An In atom (neighbours O at 2.13, 2.15, 2.17, 2.19 and 2.46 Å; H at 1.84 Å; nearest metal In at 2.98 Å; 1.84 Å from the defect) at an O vacancy holding one H (charge +1; as H on metal; the missing O was bonded to 3 In and 2 Zn; nearest metals Zn at 1.9 Å, In at 2.1 Å, In at 2.5 Å, In at 2.7 Å and Zn at 2.7 Å) in indium zinc oxide (amorphous, 1 In per 2 Zn) was studied in LAK ΔSCF on r2SCAN geometries (remark: not checked against measurements; a learned potential made the glass; without the cell's charged background, about 0.2 eV higher per unit of positive charge), where its ΔE$_{B}$(In 3d) with respect to the pristine-film In average equals -0.14 eV.